Crystal & Symmetry & Case & Functional & Result \\
\hline
Au2Al & I4/mcm, no. 140 & cell parameters taken from Au2In & PBEsol & mean distance to the nearest neighbour 2.840 Å; mean distance from the Al site to its 8 nearest neighbours 2.845 Å \\
Hf2NbAlC4 & Pmmm, no. 47 & cell parameters taken from Hf2ZrAlC4 & PBEsol & mean distance to the nearest neighbour 2.265 Å; mean distance from the Nb site to its 6 nearest neighbours 2.266 Å \\
CsRbTeF6 & P3 & +1% biaxial strain in the (0001) plane, other dimensions held & r²SCAN & mean distance to the nearest neighbour 2.250 Å; shortest distance from Te to its first shell of neighbours 1.972 Å; longest distance from Te to its first shell of neighbours 2.166 Å \\
SnCSi & Imm2 & +2.4% biaxial strain in the (001) plane, other dimensions held & r²SCAN & mean distance to the nearest neighbour 2.187 Å; shortest distance from C to its first shell of neighbours 2.058 Å; longest distance from C to its first shell of neighbours 2.267 Å \\
GaAl3BAs5 & R3m & +1.5% biaxial strain in the (0001) plane, other dimensions held & HSE06 & mean distance to the nearest neighbour 2.362 Å; shortest distance from As to its first shell of neighbours 2.078 Å; longest distance from As to its first shell of neighbours 2.481 Å \\
shcherbinaite (vanadia) & - & [010], [100] shear strain component = +0.75% & r²SCAN & mean distance to the nearest neighbour 1.686 Å; longest distance from V to its first shell of neighbours 2.028 Å \\
CdI2-type SiS2 & P-3m1 & +3% biaxial strain in the (0001) plane, other dimensions held & HSE06+D3 & mean distance to the nearest neighbour 2.322 Å; shortest distance from S to its first shell of neighbours 2.322 Å; longest distance from S to its first shell of neighbours 2.322 Å \\
CoSi & Immm & +2.25% shear strain between [010] and [001] & r²SCAN & mean distance to the nearest neighbour 2.287 Å; shortest distance from Si to its first shell of neighbours 2.287 Å; longest distance from Si to its first shell of neighbours 2.468 Å \\
ordered Mg0.4Cd0.6S & Imm2, no. 44 & +2% (100) biaxial strain, out-of-plane dimension fixed & r²SCAN & mean distance to the nearest neighbour 2.521 Å; shortest distance from Cd to its first shell of neighbours 2.566 Å; longest distance from Cd to its first shell of neighbours 2.587 Å \\
ScVB4 & Immm & on the lattice of ScTaB4 & r²SCAN & mean distance to the nearest neighbour 1.996 Å; mean distance from the V site to its 12 nearest neighbours 2.460 Å \\
ordered Ba0.5Ca0.5F2 & I41/amd, no. 141 & cell parameters taken from SrCaF4 & HSE06 & mean distance to the nearest neighbour 2.383 Å; mean distance from the Ba site to its 8 nearest neighbours 2.543 Å \\
YAgS2 & P-421m, no. 113 & cell parameters taken from YAgSe2 & r²SCAN & mean distance to the nearest neighbour 2.706 Å; mean distance from the S site to its 5 nearest neighbours 2.789 Å \\
RbAgSnCl6 & P312, no. 149 & cell parameters taken from CsAgSnCl6 & HSE06 & mean distance to the nearest neighbour 2.610 Å; mean distance from the Rb site to its 6 nearest neighbours 3.497 Å \\
Ir3InAl2 & P4/mmm, no. 123 & cell parameters taken from Ni3InAl2 & r²SCAN & mean distance to the nearest neighbour 2.520 Å; mean distance from the Ir site to its first shell of neighbours 2.693 Å \\
GaAlBP3 & P3m1, no. 156 & +1.5% (0001) biaxial strain, out-of-plane dimension fixed & r²SCAN & mean distance to the nearest neighbour 2.187 Å; shortest distance from P to its first shell of neighbours 1.978 Å; longest distance from P to its first shell of neighbours 2.358 Å \\
Rb3WO3F3 & R3, no. 146 & cell parameters taken from K3WO3F3 & r²SCAN & mean distance to the nearest neighbour 2.130 Å; mean distance from the Rb site to its 6 nearest neighbours 2.759 Å \\